Computed values

crystal & system & method & remark & average a-axis dynamical effective charge of oxygen [e] & mean oxygen dynamical effective charge along the b axis [e] & site-averaged BEC of O along c [e] \\
\hline
SrCeO₃ perovskite & relaxed to zero stress, Pnma symmetry, referred to the pseudocubic cell with a ≤ b ≤ c & PBEsol on r2SCAN+rVV10 geometries & not checked against measurements & -2.59 & -2.67 & -2.67 \\